At the HSE06 level, Ga on Si's site next to vanadium (V, which isn't a vacancy) on Si's site in 4H-SiC (space group P63mc) (4H polytype, charge -1, spin 1/2, on the hexagonal site of Si and the quasi-cubic site of Si, about Cs symmetry, nucleus: C with 2 Si at 1.84 Å, 1 V at 1.92 Å and 1 Ga at 2.02 Å, 1.92 Å from the atom with the most spin) shows an isotropic ¹³C hyperfine coupling a of -23.6 MHz, an axial ¹³C hyperfine coupling b (A∥ = a + 2b) of -2.01 MHz, a net spin on the atom (in its Voronoi cell) of -0.028 electrons, a net s spin on the atom (in its PAW sphere) of -0.004 electrons and a net p spin on the atom (in its PAW sphere) of -0.025 electrons.